compound & space group & theory & remark & net moment [μB/atom] \\
\hline
Cu$_{2}$SiO$_{4}$ & I4$_{1}$/a & BEEF-vdW & - & 0.00 \\
As$_{2}$Te$_{3}$ & Cm & rev-vdW-DF2 & - & 0.00 \\
Cr$_{16}$Co$_{4}$O$_{39}$ & Pmm2 & r2SCAN+U & the magnetic order is undecided & 0.41 \\
NiLa$_{2}$LiO$_{6}$ & R-3 & PBEsol & - & 0.10 \\
PbO$_{2}$H$_{2}$ & Cc & r2SCAN+rVV10 & - & 0.00 \\
PtHgS$_{2}$ & P2$_{1}$/c & r2SCAN & - & 0.00 \\
WCl$_{4}$ & Ccc2 & r2SCAN+U+rVV10 & - & 0.40 \\
HoOs2B2 & Fddd & PBE & 4f moments left out & 0.00 \\
Ga$_{6}$Ni$_{5}$ & P4/mmm & r2SCAN & - & 0.00 \\
PtCuO$_{3}$ & Cmmm & PBE & - & 0.00 \\
RuFeBa$_{2}$O$_{6}$ & P-6m2 & r2SCAN+U & - & 0.00 \\
AgKO$_{2}$ & Cmcm & r2SCAN & - & 0.00 \\
tsumgallite (GaO$_{2}$H) & - & r2SCAN+D4 & - & 0.00 \\
Sc$_{2}$Cs$_{3}$Sb$_{3}$ & P-62m & r2SCAN & - & 0.00 \\
ordered Mg$_{0.25}$Zn$_{0.75}$Rh & P4/mmm & r2SCAN & - & 0.00 \\
Na3Sn2C16 & C2/m & r2SCAN+rVV10 & - & 0.00 \\
FeCl3 & Fddd & r2SCAN+U+rVV10 & the magnetic order is undecided & 1.25 \\
Pt2SeBr2 & I-4m2 & r2SCAN+rVV10 & - & 0.00 \\
ReTa$_{2}$Zr$_{3}$Si$_{3}$ & P4/nmm & PBE & - & 0.00 \\
Ga$_{2}$CoTi$_{6}$ & P-62m & PBE & - & 0.00 \\
Re$_{2}$Y & Fd-3m & r2SCAN & - & 0.00 \\
SbSeI & Pnma & r2SCAN+D4 & - & 0.00 \\
PbFCl-type BaBrF & - & PBE0 & - & 0.00 \\
TcCoO$_{3}$ & R3 & r2SCAN & the magnetic order is undecided & 0.00 \\
PuPaBa$_{2}$O$_{6}$ & Fm-3m & r2SCAN & - & 0.00 \\
V2Rh4ZnGa & P4/mmm & PBE & - & 0.29 \\
NiCuK$_{2}$Cl$_{6}$ & P2$_{1}$/c & HSE06+D3 & - & 0.00 \\
In$_{2}$Li & F-43m & r2SCAN & - & 0.00 \\
Zn$_{4}$V$_{2}$O & R-3m & r2SCAN & - & 0.00 \\
InPbLiO4 & Imma & r2SCAN & - & 0.00 \\
orthorhombic YFeO3 & Pnma & r2SCAN+U & - & 0.00 \\
ReCu$_{3}$Nd$_{4}$O$_{12}$ & Pmmn & r2SCAN & 4f moments left out; the magnetic order is undecided & 0.10 \\